Task: estimate the HISS result for Sc2PBi in P63/mmc, No. 194.
Answer: calculated E_gap 0.0 eV

Task: estimate the r2SCAN result for Ba2TlNbO6 in I4/m, No. 87.
Answer: bulk modulus B 140 GPa